First-principles data

Compound  Case  Method  Maximum attractive force on the departing MoS [eV/Å]  MoS displacement along the outward normal at peak force [Å]  Ejection angle from the surface normal as the MoS clears the surface [degrees]  in-plane translational energy of MoS on leaving the surface [eV]  Rotational and vibrational kinetic energy of MoS on leaving the surface [eV]  Lattice kinetic energy as the departing MoS clears the slab [eV]
initially adsorbate-free Mo(110) slab with S added at an areal density of 4.8 nm⁻²  recoil ejection of MoS from the surface, outward normal recoil on the MoS moiety as a whole, bridging ligands shared with neighbours included, surface coordination 10 Mo-Mo/1 Mo-S/2 S-Mo, Mo 1.74 Å down from the highest atom, 0.84 nm² surface cell, 0 K, 11.47 eV, one trajectory  r²SCAN molecular dynamics  4.48  0.560  4  0.00  0.40  0.79